First-principles data

- K2CeBr4Cl2 (space group C2/m): r2SCAN+rVV10 average QTAIM charge of K 0.88 e, average QTAIM charge of Ce 2.08 e, average QTAIM charge of Br -0.63 e, average QTAIM charge of Cl -0.67 e
- NaAgMoBr6 (space group P-31c, No. 163): r2SCAN+U+rVV10 average QTAIM charge of Na 0.86 e, average QTAIM charge of Ag 0.58 e, average QTAIM charge of Mo 1.71 e, average QTAIM charge of Br -0.53 e
- benzene I (C6H6): r2SCAN+rVV10 average QTAIM charge of C -0.05 e, average QTAIM charge of H 0.05 e
- Tl3AsSeS3 (space group P63, No. 173): r2SCAN+rVV10 average QTAIM charge of Tl 0.57 e, average QTAIM charge of As 1.04 e, average QTAIM charge of Se -0.52 e, average QTAIM charge of S -0.75 e
- Co5RhPt2 (space group I4mm, No. 107): r²SCAN average QTAIM charge of Co 0.39 e, average QTAIM charge of Rh -0.29 e, average QTAIM charge of Pt -0.82 e
- La2MgAg3Sn4 (space group P-4m2, No. 115): r²SCAN average QTAIM charge of La 1.54 e, average QTAIM charge of Mg 1.52 e, average QTAIM charge of Ag -0.63 e, average QTAIM charge of Sn -0.68 e
- Rb6CdBr8 (space group Fm-3m, No. 225): r2SCAN+rVV10 average QTAIM charge of Rb 0.84 e, average QTAIM charge of Cd 1.11 e, average QTAIM charge of Br -0.77 e
- MoCo2Rh (space group Cmcm, No. 63): r²SCAN average QTAIM charge of Mo 0.80 e, average QTAIM charge of Co -0.06 e, average QTAIM charge of Rh -0.68 e
- Ba8Pt3As (space group R-3m, No. 166): r2SCAN+rVV10 average QTAIM charge of Ba 0.90 e, average QTAIM charge of Pt -1.75 e, average QTAIM charge of As -1.85 e
- Nb6FeNi (space group Pm-3, No. 200): r²SCAN average QTAIM charge of Nb 0.36 e, average QTAIM charge of Fe -0.94 e, average QTAIM charge of Ni -1.21 e
- K3PaTe8 (space group I-42m, No. 121): r2SCAN+rVV10 average QTAIM charge of K 0.83 e, average QTAIM charge of Pa 1.85 e, average QTAIM charge of Te -0.54 e
- ZrRuPtIn (space group I-4m2): r²SCAN average QTAIM charge of Zr 1.71 e, average QTAIM charge of Ru -0.82 e, average QTAIM charge of Pt -1.38 e, average QTAIM charge of In 0.49 e
- C18H42N4O4 (space group P-1, No. 2): r2SCAN+rVV10 average QTAIM charge of C 0.30 e, average QTAIM charge of H 0.12 e, average QTAIM charge of O -1.24 e, average QTAIM charge of N -1.34 e
- Sc4RhPd2In (space group R-3m, No. 166): r²SCAN average QTAIM charge of Sc 1.55 e, average QTAIM charge of Rh -1.96 e, average QTAIM charge of Pd -1.60 e, average QTAIM charge of In -1.03 e
- Ba5Mo2N7 (space group P-1, No. 2): r²SCAN average QTAIM charge of Ba 1.42 e, average QTAIM charge of Mo 1.93 e, average QTAIM charge of N -1.56 e
- Fr2NbSCl5 (space group I4mm, No. 107): r2SCAN+rVV10 average QTAIM charge of Fr 0.89 e, average QTAIM charge of Nb 2.29 e, average QTAIM charge of S -0.75 e, average QTAIM charge of Cl -0.66 e
- Au3Al2 (space group Pnma, No. 62): r²SCAN average QTAIM charge of Au -1.30 e, average QTAIM charge of Al 1.96 e
- ErV2Al20 (space group Fd-3m): r²SCAN average QTAIM charge of Er 1.39 e, average QTAIM charge of V -0.43 e, average QTAIM charge of Al -0.03 e
- ZrAl7 (space group Fm-3m, No. 225): r²SCAN average QTAIM charge of Zr 0.86 e, average QTAIM charge of Al -0.12 e
- CaLaCo (space group Cmcm, No. 63): r²SCAN average QTAIM charge of Ca 0.20 e, average QTAIM charge of La 0.97 e, average QTAIM charge of Co -1.17 e
- SrPt2Ga2 (space group I4/mmm, No. 139): r²SCAN average QTAIM charge of Sr 1.40 e, average QTAIM charge of Pt -0.92 e, average QTAIM charge of Ga 0.22 e
- nickel trifluoride (space group R-3, No. 148): r2SCAN+U average QTAIM charge of Ni 1.75 e, average QTAIM charge of F -0.58 e
- SrCaAu (space group I4mm): r²SCAN average QTAIM charge of Sr 1.13 e, average QTAIM charge of Ca 0.86 e, average QTAIM charge of Au -1.99 e
- Zr2V3Ge4 (space group Pnma, No. 62): r²SCAN average QTAIM charge of Zr 1.42 e, average QTAIM charge of V 0.84 e, average QTAIM charge of Ge -1.34 e